First-principles data

We ran HISS on MnFeB2 [Amm2] and found that its bulk modulus K is 149 GPa.

We ran GGA-PBEsol on Ta2W4Ru [R-3m] and found that its bulk modulus K is 291 GPa.